DFT results

Calculations on orthorhombic InCuSnS3 [#40] with HSE06 yield a median ħω of optical transitions of 4.495 eV.